compound; space group; functional; resistivity times mean free path, ρλ (along c) [10⁻¹⁶ Ω m²]
In1 Se1 Zr1; P4/nmm, #129; GGA-PBEsol; 40.38